First-principles data

1. Na2In3Br2Cl3 (space group Cm, no. 8): HSE06 (remark: doubtful: it includes the strain energy of another functional's geometry) mixing enthalpy with respect to C2/m Na2In3Br5 and C2/m Na2In3Cl5 1.396 meV per atom
2. Na2In3BrCl4 (space group C2/m, no. 12): BLYP mixing enthalpy with respect to C2/m Na2In3Br5 and C2/m Na2In3Cl5 0.582 meV per atom